At the EAM (force field) level, Ni₂Al₅ (#166) (+1.6% biaxial strain in the (0001) plane, other dimensions held) shows an energy relative to the unstrained structure of 5.243 meV atom⁻¹ and a mean in-plane stress σ_∥ (positive = tensile) of 3.540 GPa. At the MACE-MPA-0 (machine-learned potential) level, Fe2NiB3 (Cmcm) (-3% biaxial strain in the (001) plane) shows an energy relative to the unstrained structure of 13.49 meV atom⁻¹ and a mean in-plane stress σ_∥ (positive = tensile) of -9.751 GPa. According to PBE+D3, AgCd₂AlS₄ (#31) (+3% biaxial strain in the (001) plane) (remark: doubtful: it includes the strain energy of another functional's geometry) has an energy relative to the unstrained structure of 10.06 meV atom⁻¹. At the PET-OMat-S (machine-learned potential) level, Cu₄Al₃ (#12) (-1% biaxial strain in the (001) plane) shows an energy relative to the unstrained structure of 1.005 meV atom⁻¹ and a mean in-plane stress σ_∥ (positive = tensile) of -1.227 GPa. At the GFN1-xTB (tight binding) level, ordered Sn₀.₂₅Si₀.₂₅Ge₀.₅ (#8) (-1% biaxial strain in the (001) plane) shows an energy relative to the unstrained structure of 1.765 meV atom⁻¹ and a mean in-plane stress σ_∥ (positive = tensile) of -1.121 GPa. According to PBEsol, ordered Si₀.₅Ge₀.₅ (#166) (+1% uniaxial strain along [11-20]) has an energy relative to the unstrained structure of 0.920 meV atom⁻¹ and an axial stress under uniaxial loading (tensile positive) of 1.390 GPa. According to PBE+D3(BJ), ordered Hf₀.₆Zr₀.₄Se₂ (#164) (+1% biaxial strain in the (0001) plane) has an energy relative to the unstrained structure of 2.073 meV atom⁻¹ and a mean in-plane stress σ_∥ (positive = tensile) of 1.333 GPa. According to PET-OMat-S (machine-learned potential), IrCo₇ (#187) (+1.5% biaxial strain in the (0001) plane) has an energy relative to the unstrained structure of 6.465 meV atom⁻¹ and a mean in-plane stress σ_∥ (positive = tensile) of 5.774 GPa. At the rigid-ion Morse (force field) level, cubic perovskite BaZrO₃ (-2.25% biaxial strain in the (001) plane, other dimensions held) shows an energy relative to the unstrained structure of 23.55 meV atom⁻¹ and a mean in-plane stress σ_∥ (positive = tensile) of -12.18 GPa. According to LDA, TlScS2 (P63/mmc) (+2% biaxial strain in the (0001) plane, other dimensions held) has an energy relative to the unstrained structure of 7.418 meV atom⁻¹ and a mean in-plane stress σ_∥ (positive = tensile) of 2.653 GPa. At the MACE-MPA-0 (machine-learned potential) level, BaPbTi₂O₆ (#25) (+3% biaxial strain in the (100) plane, other dimensions held) shows an energy relative to the unstrained structure of 11.22 meV atom⁻¹ and a mean in-plane stress σ_∥ (positive = tensile) of 3.870 GPa. At the rVV10 level, a 2D sheet of SnPtS₂Se₂ (+1.2% biaxial strain in its plane) (remark: doubtful: it includes the strain energy of another functional's geometry) shows an energy relative to the unstrained structure of -0.954 meV atom⁻¹.